First-principles data

NiCu intermetallic (space group #156), at p = 4 GPa by PBEsol => a-axis lattice constant 2.460 Å, c-axis length 8.102 Å, calculated density 9.561 g/cc, ⟨d<sub>NN</sub>⟩ 2.444 Å, shortest bond length from Ni to its first coordination sphere 2.427 Å, largest Ni–ligand distance in the first coordination shell 2.479 Å
La3Y2LuO9 (space group P3m1) by SG4 => effective mass of electrons 2.07 mₑ
Si<sub>4</sub>H<sub>8</sub>N<sub>2</sub>S<sub>2</sub> (space group #15) by r2SCAN+rVV10+SOC => atomic volume 13.8 A^3/atom
Ce<sub>2</sub>S<sub>2</sub>Cl<sub>5</sub> (space group #65) by GAM (remark: doubtful: it includes the strain energy of another functional's geometry) => formation enthalpy -1.37 eV atom⁻¹